PBEsol on HSE06 geometries predicts that vanadium at the silicon position neighboring a hydrogen interstitial defect in 4H-carborundum [P63mc] (4H polytype, charge -1, spin 1/2, on the hexagonal site of Si, about Cs symmetry, nucleus: C with 3 Si at 1.84 to 1.87 Å and 1 V at 2.00 Å, 2.0 Å from the atom with the most spin, mean of 2 alike) (remark: a mean over unlike nuclei or directions) has an isotropic ¹³C hyperfine coupling a of -12.9 MHz, an axial ¹³C hyperfine coupling b (A∥ = a + 2b) of 0.96 MHz and a net spin on the atom (in its Voronoi cell) of -0.003 electrons.

HSE06 predicts that the beryllium–vacancy pair in diamond (carbon) (charge -1, spin 1/2, about Cs symmetry, nucleus: C with 3 C at 1.50 to 1.51 Å, with the most spin) has an isotropic ¹³C hyperfine coupling a of 231 MHz, an axial ¹³C hyperfine coupling b (A∥ = a + 2b) of 58.3 MHz, a net spin on the atom (in its Voronoi cell) of 0.541 electrons, a net s spin on the atom (in its PAW sphere) of 0.042 electrons and a net p spin on the atom (in its PAW sphere) of 0.323 electrons.